crystal & space group & theory & result \\
\hline
orthorhombic europium germanide Eu$_{3}$Ge$_{5}$ & Cmcm & r²SCAN & n(Ge 4p) per atom summed over filled states 2.6; DOS-weighted average of E − E$_{F}$ over occupied Ge 4p states -2.91 eV \\
Mg14FeAlO16 & Pmmm & r2SCAN+U & n(Fe 3d) per atom summed over filled states 6.9; barycentre of the filled part of the Fe 3d band referenced to the valence band edge E$_{v}$ -1.68 eV; n(Al 3p) per atom summed over filled states 0.7; barycentre of the filled part of the Al 3p band referenced to the valence band edge E$_{v}$ -8.17 eV; n(O 2p) per atom summed over filled states 5.5; barycentre of the filled part of the O 2p band referenced to the valence band edge E$_{v}$ -6.35 eV \\
orthorhombic Nb$_{3}$MoGa intermetallic & Imma & r²SCAN & n(Ga 4p) per atom summed over filled states 2.3; DOS-weighted average of E − E$_{F}$ over occupied Ga 4p states -2.96 eV \\
monoclinic ScMg$_{2}$Ag$_{8}$ intermetallic & C2/m & r²SCAN & n(Sc 3d) per atom summed over filled states 1.9; DOS-weighted average of E − E$_{F}$ over occupied Sc 3d states -2.19 eV; n(Ag 4d) per atom summed over filled states 9.8; DOS-weighted average of E − E$_{F}$ over occupied Ag 4d states -5.17 eV \\
tetragonal Ba$_{2}$Ca$_{2}$Sb$_{2}$F & I4/mmm & r2SCAN+rVV10 & n(F 2p) per atom summed over filled states 5.8; DOS-weighted average of E − E$_{F}$ over occupied F 2p states -8.66 eV \\
hexagonal close-packed Zr & - & r²SCAN & n(Zr 4d) per atom summed over filled states 3.1; DOS-weighted average of E − E$_{F}$ over occupied Zr 4d states -1.57 eV \\
rhombohedral thallium bismuth indium oxide TlBi$_{2}$InO$_{6}$ & R3 & r²SCAN & n(Bi 6p) per atom summed over filled states 1.3; barycentre of the filled part of the Bi 6p band referenced to the valence band edge E$_{v}$ -3.24 eV; n(In 5s) per atom summed over filled states 0.6; barycentre of the filled part of the In 5s band referenced to the valence band edge E$_{v}$ -4.79 eV; n(In 5p) per atom summed over filled states 0.7; barycentre of the filled part of the In 5p band referenced to the valence band edge E$_{v}$ -3.23 eV \\
cubic PuSn$_{3}$ intermetallic & Pm-3m & r²SCAN & n(Pu 6d) per atom summed over filled states 2.6; DOS-weighted average of E − E$_{F}$ over occupied Pu 6d states -3.67 eV; n(Pu 5f) per atom summed over filled states 5.6; DOS-weighted average of E − E$_{F}$ over occupied Pu 5f states -0.83 eV; n(Sn 5s) per atom summed over filled states 1.4; DOS-weighted average of E − E$_{F}$ over occupied Sn 5s states -7.14 eV \\
tetragonal palladium indium antimonide Pd$_{12}$In$_{3}$Sb & P4/mmm & r²SCAN & n(Pd 4d) per atom summed over filled states 9.4; DOS-weighted average of E − E$_{F}$ over occupied Pd 4d states -2.54 eV; n(In 5s) per atom summed over filled states 1.1; DOS-weighted average of E − E$_{F}$ over occupied In 5s states -5.89 eV; n(In 5p) per atom summed over filled states 1.9; DOS-weighted average of E − E$_{F}$ over occupied In 5p states -3.60 eV \\
Li3LaSb2 & P-3m1 & r²SCAN & n(La 5d) per atom summed over filled states 2.0; n(La 4f) per atom summed over filled states 0.2; barycentre of the filled part of the La 4f band referenced to the valence band edge E$_{v}$ -1.21 eV; n(Sb 5s) per atom summed over filled states 1.6; barycentre of the filled part of the Sb 5s band referenced to the valence band edge E$_{v}$ -8.76 eV; n(Sb 5p) per atom summed over filled states 4.3 \\
cubic iridium aluminum boride Ir$_{6}$Al$_{2}$B & Fm-3m & r²SCAN & n(Ir 5d) per atom summed over filled states 7.9; DOS-weighted average of E − E$_{F}$ over occupied Ir 5d states -3.26 eV; n(Al 3p) per atom summed over filled states 2.1; DOS-weighted average of E − E$_{F}$ over occupied Al 3p states -4.54 eV; n(B 2p) per atom summed over filled states 2.6; DOS-weighted average of E − E$_{F}$ over occupied B 2p states -5.93 eV \\
monoclinic barium lanthanum germanide Ba$_{3}$La$_{2}$Ge$_{4}$ & P2$_{1}$/c & r²SCAN & n(Ba 5p) per atom summed over filled states 5.9; barycentre of the filled part of the Ba 5p band referenced to the valence band edge E$_{v}$ -13.98 eV; n(La 5d) per atom summed over filled states 2.1; barycentre of the filled part of the La 5d band referenced to the valence band edge E$_{v}$ -2.02 eV; n(La 4f) per atom summed over filled states 0.2; barycentre of the filled part of the La 4f band referenced to the valence band edge E$_{v}$ -1.20 eV \\
rhombohedral ytterbium americium oxide YbAmO$_{4}$ & R-3m & r²SCAN & n(Am 5f) per atom summed over filled states 5.8; DOS-weighted average of E − E$_{F}$ over occupied Am 5f states -1.81 eV; n(O 2p) per atom summed over filled states 4.7; DOS-weighted average of E − E$_{F}$ over occupied O 2p states -3.06 eV \\
tetragonal WPd$_{6}$Ga intermetallic & P4/mmm & r²SCAN & n(Ga 4p) per atom summed over filled states 2.0; DOS-weighted average of E − E$_{F}$ over occupied Ga 4p states -4.15 eV \\
orthorhombic Y$_{3}$Pt intermetallic & Pnma & r²SCAN & n(Y 4d) per atom summed over filled states 2.0; DOS-weighted average of E − E$_{F}$ over occupied Y 4d states -1.55 eV; n(Pt 5d) per atom summed over filled states 8.9; DOS-weighted average of E − E$_{F}$ over occupied Pt 5d states -3.77 eV \\
FrAuS2 & Cmcm & r2SCAN+rVV10 & n(Au 5d) per atom summed over filled states 9.1; barycentre of the filled part of the Au 5d band referenced to the valence band edge E$_{v}$ -4.43 eV; n(S 3p) per atom summed over filled states 4.8; barycentre of the filled part of the S 3p band referenced to the valence band edge E$_{v}$ -2.19 eV \\
Tl2UTe2O8 & #2 & r²SCAN & n(O 2p) per atom summed over filled states 4.7; barycentre of the filled part of the O 2p band referenced to the valence band edge E$_{v}$ -2.57 eV \\
Y3Ni4In4 & Immm & r²SCAN & n(Y 4d) per atom summed over filled states 2.1; DOS-weighted average of E − E$_{F}$ over occupied Y 4d states -2.17 eV; n(Ni 3d) per atom summed over filled states 8.9; DOS-weighted average of E − E$_{F}$ over occupied Ni 3d states -1.65 eV; n(In 5s) per atom summed over filled states 1.1; DOS-weighted average of E − E$_{F}$ over occupied In 5s states -6.03 eV \\
ScIrGe & Pnma & r²SCAN & n(Sc 3d) per atom summed over filled states 1.9; DOS-weighted average of E − E$_{F}$ over occupied Sc 3d states -2.36 eV; n(Ir 5d) per atom summed over filled states 8.1; DOS-weighted average of E − E$_{F}$ over occupied Ir 5d states -3.17 eV; n(Ge 4s) per atom summed over filled states 1.4; DOS-weighted average of E − E$_{F}$ over occupied Ge 4s states -9.72 eV \\
Sr2CePaO6 & P21/c & r²SCAN & n(Pa 5f) per atom summed over filled states 1.5; barycentre of the filled part of the Pa 5f band referenced to the valence band edge E$_{v}$ -4.80 eV; n(O 2p) per atom summed over filled states 4.9; barycentre of the filled part of the O 2p band referenced to the valence band edge E$_{v}$ -4.99 eV \\
orthorhombic palladium copper germanide Pd$_{6}$Cu$_{5}$Ge & Cmmm & r²SCAN & n(Pd 4d) per atom summed over filled states 9.4; DOS-weighted average of E − E$_{F}$ over occupied Pd 4d states -3.17 eV; n(Cu 3d) per atom summed over filled states 9.8; DOS-weighted average of E − E$_{F}$ over occupied Cu 3d states -2.28 eV; n(Ge 4s) per atom summed over filled states 1.4; DOS-weighted average of E − E$_{F}$ over occupied Ge 4s states -9.63 eV \\
monoclinic AuTeO$_{4}$ & C2/m & r²SCAN & n(Au 5d) per atom summed over filled states 9.1; barycentre of the filled part of the Au 5d band referenced to the valence band edge E$_{v}$ -2.93 eV; n(Te 5s) per atom summed over filled states 0.7; barycentre of the filled part of the Te 5s band referenced to the valence band edge E$_{v}$ -11.36 eV; n(Te 5p) per atom summed over filled states 1.3; barycentre of the filled part of the Te 5p band referenced to the valence band edge E$_{v}$ -7.26 eV \\
orthorhombic calcium magnesium nickel oxide CaMg$_{14}$NiO$_{16}$ & Pmmm & r2SCAN+U & n(Ni 3d) per atom summed over filled states 8.2; barycentre of the filled part of the Ni 3d band referenced to the valence band edge E$_{v}$ -2.51 eV; n(O 2p) per atom summed over filled states 5.5; barycentre of the filled part of the O 2p band referenced to the valence band edge E$_{v}$ -2.49 eV \\
Sr6Ag3Zn & P21/m & r²SCAN & n(Ag 4d) per atom summed over filled states 9.9; DOS-weighted average of E − E$_{F}$ over occupied Ag 4d states -5.04 eV; n(Zn 3d) per atom summed over filled states 10; DOS-weighted average of E − E$_{F}$ over occupied Zn 3d states -7.33 eV \\
monoclinic C$_{26}$H$_{19}$N$_{3}$O$_{6}$ & C2 & r2SCAN+rVV10 & n(N 2p) per atom summed over filled states 3.6; barycentre of the filled part of the N 2p band referenced to the valence band edge E$_{v}$ -4.71 eV \\
orthorhombic potassium platinum germanide KPt$_{5}$Ge$_{2}$ & Immm & r²SCAN & n(Ge 4p) per atom summed over filled states 2.7; DOS-weighted average of E − E$_{F}$ over occupied Ge 4p states -4.78 eV \\
hexagonal cesium rubidium potassium antimonide CsRb$_{4}$KSb$_{2}$ & P-6m2 & r2SCAN+rVV10 & n(Sb 5s) per atom summed over filled states 1.8; barycentre of the filled part of the Sb 5s band referenced to the valence band edge E$_{v}$ -7.41 eV; n(Sb 5p) per atom summed over filled states 4.7; barycentre of the filled part of the Sb 5p band referenced to the valence band edge E$_{v}$ -0.58 eV \\
Sr2FeSnO6 & P4/mmm & r2SCAN+U & n(Fe 3d) per atom summed over filled states 5.6; DOS-weighted average of E − E$_{F}$ over occupied Fe 3d states -5.91 eV; n(Sn 5s) per atom summed over filled states 0.5; DOS-weighted average of E − E$_{F}$ over occupied Sn 5s states -7.38 eV; n(Sn 5p) per atom summed over filled states 0.9; DOS-weighted average of E − E$_{F}$ over occupied Sn 5p states -4.58 eV \\
C20H18Cl4N8Pd2 & P-1 & r2SCAN+rVV10 & n(H 1s) per atom summed over filled states 0.7; barycentre of the filled part of the H 1s band referenced to the valence band edge E$_{v}$ -6.51 eV; n(Cl 3p) per atom summed over filled states 5.5; barycentre of the filled part of the Cl 3p band referenced to the valence band edge E$_{v}$ -1.71 eV \\
Yb3CoSn6 & Cmcm & r²SCAN & n(Yb 5d) per atom summed over filled states 2.0; DOS-weighted average of E − E$_{F}$ over occupied Yb 5d states -3.40 eV; n(Yb 4f) per atom summed over filled states 13.7; DOS-weighted average of E − E$_{F}$ over occupied Yb 4f states -0.34 eV; n(Co 3d) per atom summed over filled states 8.0; DOS-weighted average of E − E$_{F}$ over occupied Co 3d states -1.63 eV \\
tetragonal ScRhBi$_{2}$ intermetallic & P4/nmm & r²SCAN & n(Bi 6p) per atom summed over filled states 3.4; DOS-weighted average of E − E$_{F}$ over occupied Bi 6p states -3.38 eV \\
orthorhombic NH$_{4}$Sn(HPO$_{4}$)F & Pnma & r2SCAN+rVV10 & n(Sn 5p) per atom summed over filled states 1.1; barycentre of the filled part of the Sn 5p band referenced to the valence band edge E$_{v}$ -3.28 eV; n(P 3p) per atom summed over filled states 1.1; barycentre of the filled part of the P 3p band referenced to the valence band edge E$_{v}$ -5.97 eV; n(O 2p) per atom summed over filled states 5.0; barycentre of the filled part of the O 2p band referenced to the valence band edge E$_{v}$ -3.73 eV \\